{"compound": "Bi1 O3 Y1", "space_group": "Pnma", "method": "DFT-r2SCAN", "Wulff-shape surface energy Σγ_hkl A_hkl/ΣA_hkl [J m-2]": 0.92, "proportion of the equilibrium particle surface occupied by the dominant facet type [%]": 22, "flatness of the equilibrium crystal shape": 1.05, "elongation of the equilibrium crystal habit": 1.02, "equilibrium morphology sphericity": 0.94, "energy of formation of a 5 nm nanocrystal [eV per atom]": -2.435}